YScWO6 [#163] by DFT (r2SCAN) → rigidity modulus 75.0 GPa, E-modulus 194 GPa, Poisson's ratio ν 0.29, mass per unit volume 5.99 g cm⁻³, B 149 GPa, AU 0.49
ZrTaCo4 [#216] by DFT (r2SCAN) → rigidity modulus 80.2 GPa, E-modulus 212 GPa, Poisson's ratio ν 0.32, mass per unit volume 10.5 g cm⁻³, B 199 GPa, AU 0.22
HfMnRhIr [#216] by DFT (r2SCAN) → rigidity modulus 74.0 GPa, E-modulus 198 GPa, Poisson's ratio ν 0.34, mass per unit volume 13.9 g cm⁻³, B 202 GPa, AU 1.2
Sc12ZnIn3 [#123] by DFT (r2SCAN) → rigidity modulus 40.7 GPa, E-modulus 101 GPa, Poisson's ratio ν 0.24, mass per unit volume 4.34 g cm⁻³, B 64.0 GPa, AU 0.17